Calculated properties

HSE run on In₂AuNi₂ [#156], 16 GPa finished: atomic volume = 15 Å3/atom
GGA-PBEsol run on Ni₅Ge [#12] finished: magnetic moment = 0.1 μB per atom
WC run on ordered Mg₀.₂Cd₀.₈Se [#82] finished: conduction-band effective mass = 0.08 m_e
PET-OMat-S (machine-learned potential) run on FeRu6Sb [P4/mmm] finished: atomic volume = 14 Å3/atom